substitutional Pt on the W site in amorphous WN (mean value over the sites sampled) was studied in RPBE on r2SCAN geometries (remark: not checked against measurements; a learned potential made the glass; some hops end in hardly any well; some hops differ from the host atom's; some hops don't start from their lowest state; only 2 sites gave a value; sites were chosen for an easy hop of the host's atom), where its activation energy of the vacancy hop relative to W's own (barrier difference less binding) equals -0.16 eV.

substitutional Mg on the W site in amorphous WSi$_{2}$ (mean value over the sites sampled) was studied in r²SCAN (remark: not checked against measurements; a learned potential made the glass; only 2 sites gave a value; sites were chosen for an easy hop of the host's atom), where its activation energy of the vacancy hop relative to W's own (barrier difference less binding) equals -2.08 eV.